{"compound": "Zn3HgBaTe5", "space_group": "P213, cubic", "method": "r2SCAN+rVV10", "formation energy [eV per atom]": -0.7}
{"compound": "VNaN2", "space_group": "R3, rhombohedral", "method": "r²SCAN", "total magnetic moment per atom [μB per atom]": 0.0}